Simulation summary

We ran r²SCAN on CaMgZn2Cd in I-4m2 and found that its calculated VBM–CBM gap is 0.00 eV. When hexagonal Al2Hf in P6/mmm, no. 191 is calculated with HSE (remark: doubtful: it includes the strain energy of another functional's geometry), the E_f is -0.37 eV atom⁻¹. We ran PET-MAD-S 1.6 (machine-learned potential) on tetragonal NaRaSF in P4/nmm, no. 129 and found that its shear modulus (VRH average) is 12.69 GPa, its isotropic Young's modulus in the Voigt–Reuss–Hill (VRH) scheme is 34.58 GPa, its elastic tensor component C11 is 85.74 GPa, its elastic tensor component C12 is 19.23 GPa, its elastic tensor component C13 is 31.30 GPa and its elastic tensor component C33 is 50.05 GPa. We ran GGA-PBEsol on monoclinic Y4Te3SeS3 in C2, no. 5 and found that its one-third of the trace of the high-frequency dielectric tensor is 9.193 and its orientationally averaged refractive index in the long-wavelength limit is 3.032. We ran GFN1-xTB (tight binding) on orthorhombic Sn2Ge4SiC in Fmm2, no. 42 (+0.8% strain applied along the [001] axis) and found that its softest optical mode frequency at q = 0 (negative if unstable) is 39.40 cm^-1. When monoclinic Pb2Li2Se3 in C2/m, no. 12 is calculated with LDA (remark: doubtful: the gap is so narrow that the bands may be crossed or inverted), the calculated VBM–CBM gap is 0.12 eV. When trigonal Sn2AuCu2 in P3m1, no. 156 is calculated with WC (remark: doubtful: it includes the strain energy of another functional's geometry), the E_f is -0.02 eV atom⁻¹. When Ag3InGa2O6 in C2/m is calculated with PBEsol+D3(BJ), the calculated VBM–CBM gap is 0.46 eV. When monoclinic TaScO4 in C2/m, no. 12 is calculated with MVS (remark: doubtful), the harmonic mean of the directional hole effective masses is 6.520 m₀. When 3R-MoSSe in R3m (+0.75% biaxial strain in the (0001) plane) is calculated with vdW-DF, the calculated direct band gap is 1.500 eV. When trigonal SnSi6C in P3m1, no. 156 is calculated with r²SCAN+SOC, the volume per atom is 19.2 Å³/atom. We ran GAM on trigonal TlCaO6Br in P312, no. 149 and found that its shear modulus (VRH average) is 32.86 GPa, its isotropic Young's modulus in the Voigt–Reuss–Hill (VRH) scheme is 86.64 GPa, its elastic tensor component C11 is 169.0 GPa, its elastic tensor component C12 is 96.79 GPa and its elastic tensor component C13 is 36.11 GPa. We ran r²SCAN on monoclinic NiAl2Cu3O6 in C2/m, no. 12 and found that its average nearest-neighbor distance around Ni (CN = 6) is 2.004 Å and its average nearest-neighbor distance around Al (CN = 6) is 1.903 Å. When rhombohedral Al3InSb2As2 in R3m, no. 160 (at the lattice parameters of InGa3Sb2As2) is calculated with HSEsol, the calculated VBM–CBM gap is 0.99 eV. We ran WC on Sc3Co2Ga in P4/mmm (-2.4% uniaxial strain along [001]) and found that its near-Fermi-level density of states (DOS, window half-width ≈ 0.2 eV) is 0.496 states/eV per atom, its spin polarization around the Fermi energy is 28.59 % and its maximum spin magnetic moment on a single atom is 0.664 Bohr magnetons. When monoclinic Ga5N2PAs2 in Cm, no. 8 is calculated with r²SCAN+SOC, the electron band mass is 0.07 m₀.